{"formula": "aqueous-phase hydrolysis of the Si-O linkage by H3O⁺ in the Si(OH)3-OSi(OH)F2 cluster representing SiO2", "case": "microsolvated by 3 extra waters, 1 mol/L etchant, associative route", "xc": "r2SCAN-D4/SMD//B3LYP-D4", "remark": "this method missed its lab check; probably too high, as the hydronium must stay beside the bond", "Gibbs energy barrier at 25 °C (largest rise from the reactants or any minimum reached first) [kJ/mol]": 82.1, "log10 of the Eyring rate per bond in s⁻¹ (25 °C, 1 mol/L of etchant)": -1.6}
{"formula": "elementary step Ru(cyclo[CCHCHCHCH])(CH3)(CO)2(ads) → Ru(CH3)(CO)2(ads) + cyclo[CCHCHCHCH](ads) on the Ru(0001) surface", "xc": "harmonic transition-state theory on r2SCAN+rVV10//rev-vdW-DF2", "remark": "the same calculation in rev-vdW-DF2 missed its lab check on barriers", "log10 of the forward rate constant in s⁻¹ (200 °C)": 2.2, "log10 of the forward rate constant in s⁻¹ (300 °C)": 4.0, "log10 of the forward rate constant in s⁻¹ (400 °C)": 5.4, "log10 of the backward rate constant in s⁻¹ (300 °C, per site at unit coverages)": 10.4}
{"formula": "the reaction cyclo[C(CH2CH3)(SiCl)CHCHCHCH]* → cyclo[C(CH2CH3)(Si)CHCHCHCH]* + Cl* on Si-terminated CoSi2(111)", "xc": "rev-vdW-DF2", "remark": "not checked against measurements", "reaction energy (each species adsorbed separately) [eV]": 0.01}
{"formula": "Cl-covered Ge(001)-2×1", "case": "reaction H2(g) + Cl* → H* + HCl(g) (exchange with a surface group; the two bonds swap partners) at a surface Sn atom next to Ge, 2.56 nm² cell", "xc": "ωB97M-V//r2SCAN+rVV10 with a CCSD(T) cluster correction", "remark": "not checked against measurements", "adsorption energy before reaction (negative if bound) [eV]": -0.05, "reaction energy (from the separated reactants to the separated products) [eV]": 0.61, "reaction energy (from the separated reactants to the adsorbed products, before desorption) [eV]": 0.43, "desorption energy of the gaseous product [eV]": 0.18}
{"formula": "oxygen vacancy (V_O) in amorphous indium gallium zinc oxide with In:Ga:Zn = 2:1:2", "case": "independent structural model 3 with 161 atoms", "xc": "HSE06 (relaxed in HSE06)", "remark": "a learned potential made the glass; not checked against measurements; the RPA puts such levels lower in energy", "transition level below conduction band (+2/0, between each charge's most stable site) [eV]": -0.18}
{"formula": "orthorhombic-phase (100) Hf0.5Zr0.5O2 on top of a-SiO2", "case": "O atom (bonded to 2 Zr at 2.10 to 2.20 Å and 2 Hf at 2.28 to 2.42 Å; 2.1 Å from the defect's centre; 2.5 Å into the orthorhombic Hf0.5Zr0.5O2 from the interface) at an O vacancy (charge +2; 3.0 Å into the orthorhombic Hf0.5Zr0.5O2 from the interface) in a stack", "xc": "PBEsol ΔSCF on HSE06 geometries", "remark": "atoms' shifts narrowly missed their lab check; one small model of the interface; the alloy is an ordered stand-in", "core-level O 1s binding-energy shift (relative to the mean line inside the orthorhombic Hf0.5Zr0.5O2 without the defect) [eV]": 0.56, "initial-state part of the O 1s shift (relative to the mean line inside the orthorhombic Hf0.5Zr0.5O2 without the defect) [eV]": 0.63, "final-state (screening) part of the O 1s shift (relative to the mean line inside the orthorhombic Hf0.5Zr0.5O2 without the defect) [eV]": -0.07}
{"formula": "gaseous Sb(OMe)", "case": "name: methoxoantimony", "xc": "CCSD(T)//ωB97X-D3(BJ)", "remark": "not checked against measurements", "vertical ionization energy [eV]": 7.85, "adiabatic ionization energy [eV]": 7.71, "vertical electron affinity [eV]": 1.02, "adiabatic electron affinity [eV]": 1.15, "anion vertical detachment energy [eV]": 1.18}
{"formula": "gas-phase dissociative ionization e⁻ + GaCl3(OMe2) → GaCl3 + Me2O⁺ + 2 e⁻", "xc": "r2SCAN-D4//ωB97X-D3(BJ)", "remark": "not checked against measurements", "thermochemical threshold energy at 0 K [eV]": 10.51}
{"formula": "the gas-phase ion-pair formation e⁻ + CoFCl2 → CoCl2⁺ + F⁻ + e⁻", "xc": "ωB97M-V//ωB97X-D3(BJ)", "remark": "not checked against measurements", "thermochemical threshold energy at 0 K [eV]": 10.12}
{"formula": "interstitial C at the Σ = 51 asymmetric grain boundary (1 -4 0)/(-10 -2 7) (48.9°) in bcc-Mo", "case": "MLIP stability rank 3/123 (rank 1 most stable), solute coverage 0.81 atoms/nm²", "xc": "DFT (r2SCAN)", "remark": "not checked against measurements", "segregation energy from its most stable site in bulk Mo (negative if bound) [eV]": -2.33}
{"formula": "gaseous Ti(MeCp)Et3", "xc": "PBE0-D3(BJ)", "shortest Ti-C distance (centre to ligand) [Å]": 2.085, "longest Ti-C distance (centre to ligand) [Å]": 2.384, "intrinsic atomic orbital charge on the central Ti [e]": 1.34, "Bader charge on the central Ti [e]": 1.88}
{"formula": "F on O's site in amorphous InGaZnO4 of low density (4.75 g/cm³)", "case": "at an O site originally bonded to Ga at 1.86 Å, Ga at 1.89 Å, In at 2.23 Å", "xc": "HISS", "remark": "a learned potential made the glass; not checked against measurements; one site in one model", "reaction energy of filling the O vacancy (negative if favourable) (from ½F2, charge 0 when empty and +1 when filled, Fermi level at the conduction band minimum) [eV]": -4.61, "reaction energy of filling the O vacancy (negative if favourable) (from ½F2, charge +2 when empty and +1 when filled, Fermi level at the conduction band minimum) [eV]": -5.51}
{"formula": "α-cristobalite SiO2(101) with 4.9 single silanols per nm²", "case": "reaction O-Mo(NtBu)2(NMe2)* → O-MoH(NtBu)2* + MeN=CH2 (β-hydride elimination; following O-H* + Mo(NtBu)2(NMe2)2 → O-Mo(NtBu)2(NMe2)* + HNMe2; the grafted Mo is bonded to one O of the surface), 1.63 nm² cell", "xc": "transition-state theory on rev-vdW-DF2//r2SCAN+rVV10", "remark": "not checked against measurements; the products lie above the transition state", "log10 of the rate constant of crossing the barrier in s⁻¹ (100 °C)": -14.8, "log10 of the rate constant of crossing the barrier in s⁻¹ (200 °C)": -9.0, "log10 of the rate constant of crossing the barrier in s⁻¹ (300 °C)": -5.2, "log10 of the rate constant of crossing the barrier in s⁻¹ (400 °C)": -2.5}
{"formula": "HF-induced Si–C bond scission in SiF3–CH3 (low-k OSG cluster model) in water", "case": "microsolvated by 6 extra waters, 1 mol/L etchant, associative route", "xc": "PBE0-D3(BJ)/SMD//B3LYP-D4", "remark": "this method missed its lab check; the change with temperature is unreliable", "log10 of the Eyring rate per bond in s⁻¹ (80 °C, 1 mol/L of etchant)": -11.2}
{"formula": "the gas-phase ligand exchange HfF4 + AlCl3 → HfClF3 + AlCl2F", "xc": "collision-limit rate theory on PBE0-D3(BJ)//ωB97X-D3(BJ)", "remark": "not checked against measurements; no saddle was found, and the real rate may be far lower; the pair may be trapped as a complex", "log10 of an upper bound on the rate constant in cm³ molecule⁻¹ s⁻¹ (100 °C, high-pressure limit)": -9.7, "log10 of an upper bound on the rate constant in cm³ molecule⁻¹ s⁻¹ (200 °C, high-pressure limit)": -9.6, "log10 of an upper bound on the rate constant in cm³ molecule⁻¹ s⁻¹ (300 °C, high-pressure limit)": -9.6, "log10 of an upper bound on the rate constant in cm³ molecule⁻¹ s⁻¹ (400 °C, high-pressure limit)": -9.5}
{"formula": "amorphous InGaO_x (In/Ga = 1/1)", "case": "In atom (bonded to 5 O; 3.65 Å from the defect) at an O vacancy (charge +2; the missing O was bonded to 2 In and 1 Ga; nearest metals In at 2.2 Å, In at 2.2 Å, Ga at 2.3 Å, Ga at 3.5 Å and Ga at 3.5 Å)", "xc": "HSE06 on r2SCAN geometries", "remark": "such values missed their lab check, which had only other elements; a learned potential made the glass", "quadrupole coupling C_Q of ¹¹⁵In [MHz]": -229}
{"formula": "elementary step C2H6* → C2H5* + H* on β-Mo2N(001) (Mo/N termination)", "xc": "rev-vdW-DF2", "remark": "this method missed its lab check", "activation barrier from the adsorbed reactant [eV]": 0.68, "energy of the transition state relative to the gas-phase reactant [eV]": 0.34}
{"formula": "cubic InSb", "sg": "#216", "case": "intrinsic stacking fault (ISF) on (111), 2% in-plane biaxial compression, periodic images 54 Å apart", "xc": "HSE06 on r2SCAN geometries", "remark": "not checked against measurements", "calculated band gap without the fault [eV]": 0.346}
{"formula": "amorphous hydrogenated silicon nitride (SiN:H) with 20 atomic percent hydrogen (simulation cell Si44N62H26)", "case": "reaction Si-N + HF → Si-F + H-N of one molecule with one Si-N bond, at one 1.78 Å bond picked for a low transition state, with the attacked Si bonded to 4 N, and the leaving N to 1 H and 2 Si at angles of 112° and 133° to the bond, at the transition state", "xc": "r2SCAN+rVV10", "remark": "the glass is a bond-switching model; the highest of 2 saddles; the attacked bond doesn't fully break; a higher saddle may lie on the way", "imaginary wavenumber with the rest of the glass held still [cm-1]": 134, "distance from the attacked Si to the leaving N [Å]": 1.99, "distance from the attacked Si to the molecule's F [Å]": 2.30, "distance from the molecule's F to the transferred H [Å]": 1.61, "distance from the leaving N to the transferred H [Å]": 1.05}
{"formula": "amorphous Al2O3 with 7.2 OH per nm²", "case": "reaction O-H* + RuO4 → O-RuO3(OH)*, 1.11 nm² cell", "xc": "r2SCAN+rVV10", "remark": "one patch of a glass that a learned potential made; other bonds change too; the slab has a lower form", "H-O distance at the transition state (a bond that the reaction forms) [Å]": 1.16, "Ru-O distance at the transition state (a bond that the reaction forms) [Å]": 2.06, "O-H distance at the transition state (a bond that the reaction breaks) [Å]": 1.27, "lower bound on the transition state's imaginary frequency [cm-1]": 1274}
{"formula": "clean W(110)", "case": "reaction HfCl4 → HfCl3* + Cl* at a full inhibitor layer of butylamine (bound by BuNH2 → C4H10N* + ½ H2; 6.1 per nm²), supercell area 1.48 nm², p_gas = 10 Pa", "xc": "transition-state theory on optB88-vdW//r2SCAN+rVV10", "remark": "not checked against measurements; a higher saddle may lie on the way; from a constrained structure, not a true saddle; the product can fall back, so it assumes a further step that takes 1 s; the top may be a constrained point on the way into the layer; with estimated vibrations", "log10 of the net rate per site in s⁻¹, ignoring competing reactions (150 °C)": -37.6, "log10 of the net rate per site in s⁻¹, ignoring competing reactions (250 °C)": -32.5, "log10 of the net rate per site in s⁻¹, ignoring competing reactions (350 °C)": -29.5}
{"formula": "orthorhombic TiSi2", "sg": "#63", "case": "at stoichiometry", "xc": "PBEsol + transition-state theory with r2SCAN vibrations", "remark": "the same calculation in r2SCAN missed its lab check on diffusion in compounds; leaves out a mechanism that could be faster; a lower path may exist", "Arrhenius activation energy at 300 °C of the net-transport (not tracer) diffusivity of Si (along b) [eV]": 2.75, "log10 of the net-transport (not tracer) diffusivity of Si in cm²/s at 100 °C (along b)": -37.6, "log10 of the net-transport (not tracer) diffusivity of Si in cm²/s at 300 °C (along b)": -24.7, "log10 of the net-transport (not tracer) diffusivity of Si in cm²/s at 400 °C (along b)": -21.1}
{"formula": "gas-phase dissociative electron attachment e⁻ + ZnMe(StBu) → Zn(StBu) + CH3⁻", "xc": "B2GP-PLYP-D3(BJ)//ωB97X-D3(BJ)", "remark": "not checked against measurements", "thermochemical threshold energy at 0 K [eV]": 3.09}
{"formula": "a Ga dangling bond (backed by three N) with Si in place of the Ga near the interface of SiO2 on the polar faces of GaN", "case": "0.6 Å into the GaN from interface 1, the Ga face, (0001), of GaN against SiO2", "xc": "hybrid DFT (HSE06)", "remark": "one site in one model; shallow levels aren't counted", "stable charge with the Fermi level at the VBM of GaN [e]": 2, "stable charge with the Fermi level at the CBM of GaN [e]": 0.00}